{"formula": "intermetallic Co₂PdNi", "sg": "P6̄m2", "xc": "rMS-RPBEl", "remark": "doubtful: it includes the strain energy of another functional's geometry", "formation energy [eV per atom]": 0.08}
{"formula": "stannite Cu2HgSnSe4", "sg": "I-42m", "case": "Pd substituting for Cu, 1 in 8", "xc": "HSE06", "computed gap between filled and empty levels [eV]": 0.000}
{"formula": "2H-BaNiO3", "sg": "P63/mmc", "case": "(11-20) surface, 11.2 Å film", "xc": "LDA", "computed smallest direct gap [eV]": 0.695}
{"formula": "LiTl₂GaF₆ (lithium thallium gallium fluoride)", "sg": "P3̄m1", "case": "(112̄0) surface plane, 8.8 Å film", "xc": "PBEsol", "ionization energy [eV]": 7.23}
{"formula": "Pb₅SSe₂Te₂", "sg": "Immm", "xc": "HSE06", "computed smallest direct gap [eV]": 0.774}
{"formula": "spinel nickel germanate", "case": "arsenic at the germanium position, 1 in 4", "xc": "r2SCAN0", "computed widest gap near the Fermi level [eV]": 1.994, "computed gap between filled and empty levels [eV]": 1.417, "net spin moment of the cell [μB]": 15, "largest spin moment on one atom [μB]": 1.766}
{"formula": "Mg₂CdZnO₄ (magnesium cadmium zinc oxide)", "sg": "P3m1", "xc": "r2SCAN+D3(BJ)", "remark": "doubtful: it includes the strain energy of another functional's geometry", "formation energy [eV per atom]": -2.12}
{"formula": "MoPd12Sn3", "sg": "P4/mmm", "case": "Ga substituting for Sn (site 1 of 2), 1 in 6", "xc": "PBEsol", "density of states within about 0.4 eV of the Fermi level [states/eV per atom]": 0.486, "spin polarisation near the Fermi level [%]": 12.48, "net spin moment of the cell [μB]": 1.652, "largest spin moment on one atom [μB]": 0.629}
{"formula": "BiSb3S3Te3", "sg": "Pm", "xc": "LDA", "remark": "doubtful: the gap is so narrow that the bands may be crossed or inverted", "computed smallest direct gap [eV]": 0.244}
{"formula": "ScNi₂Ge₂ (scandium nickel germanide)", "sg": "I4/mmm", "case": "(100) surface plane, 5.8 Å film", "xc": "vdW-DF-C09", "work function [eV]": 4.18}
{"formula": "ScPdGa", "sg": "P-6m2", "case": "(11-20) surface, 13.1 Å film", "xc": "r2SCAN", "mean distance to the nearest neighbour [Å]": 2.626, "distance between the film's outermost nuclei [Å]": 11.31, "shortest distance between two atoms [Å]": 2.484}
{"formula": "(001)-oriented intermetallic Ca₆Pt₅Au surface", "sg": "Immm", "case": "14.7 Å film", "xc": "HISS", "computed band gap [eV]": 0.00}
{"formula": "Pt2In3", "sg": "P-3m1", "case": "Pb substituting for In (6-fold site), 1 in 18", "xc": "r2SCAN", "density of states within about 0.4 eV of the Fermi level [states/eV per atom]": 0.254}
{"formula": "MgZn₃Pt₆Si₂ (magnesium zinc platinum silicide)", "sg": "R3m", "xc": "PET-OMAD-S (machine-learned potential)", "formation energy [eV per atom]": -0.53}
{"formula": "wolframite-type iron(II) molybdate", "xc": "r2SCAN", "density of states within about 0.4 eV of the Fermi level [states/eV per atom]": 0.423, "spin polarisation near the Fermi level [%]": -99.61, "largest spin moment on one atom [μB]": 3.812}
{"formula": "intermetallic Sc₄Pt₂PdAg", "sg": "R3̄m", "case": "neutral platinum-on-scandium antisite (14-fold site), 32-atom cell", "xc": "r2SCAN", "largest shift of a host atom [Å]": 0.299}
{"formula": "Li8NbO6", "sg": "R-3", "xc": "rMS-RPBEl", "remark": "doubtful: a missing or small moment may come from starting with too little spin, or none", "density of states within about 0.4 eV of the Fermi level [states/eV per atom]": 0.391}
{"formula": "intermetallic TaCo₂Ni", "sg": "I4̄m2", "xc": "LDA", "remark": "doubtful: it includes the strain energy of another functional's geometry", "formation energy [eV per atom]": -0.27}
{"formula": "Te₂As₂S", "sg": "C2/m", "xc": "r2SCAN+D3(BJ)", "bulk modulus [GPa]": 36}
{"formula": "intermetallic Co₃Ga₂Al", "sg": "P4/mmm", "case": "neutral cobalt-on-aluminum antisite, 24-atom cell", "xc": "PBEsol", "mean outward shift of the defect site's first shell of neighbours [Å]": -0.011, "largest shift of a host atom [Å]": 0.035}
{"formula": "(110)-oriented SrScCuSeTe₂ surface", "sg": "Cmcm", "case": "7.9 Å film", "xc": "r2SCAN", "ionization energy [eV]": 4.87}
{"formula": "Fr₂MgS₂ (francium magnesium sulfide)", "sg": "Ibam", "case": "neutral interstitial magnesium, 30-atom cell", "xc": "r2SCAN0", "computed gap between filled and empty levels [eV]": 2.295}
{"formula": "Pb₃Sn₂S₂Te₃", "sg": "Cm", "xc": "HISS+SOC", "computed band gap [eV]": 0.00}
{"formula": "Ti₃Ni₃Ge₂Si", "sg": "P6̄2m", "xc": "PET-OMat-S (machine-learned potential)", "volume [Å³ per atom]": 13.7}